DFT results

Q: What does DFT-PBE give for LuYSi2O7 in #5 (uniaxial strain ε = +2% along [001])?
A: The average electron effective mass is 0.47 m₀.

Q: What does DFT-r2SCAN give for MoV5N6 in #187?
A: The average volume per atom is 9 Å3/atom.

Q: What does PET-OMAD-S+D3(BJ) (machine-learned potential) give for CdRbI3 in #186?
A: The average volume per atom is 37 Å3/atom.

Q: What does vdW-DF-cx give for Nb3V3Mn2 in R3m?
A: The mean density of states in a window of roughly ±0.2 eV centred on EF is 1.076 states/eV per atom.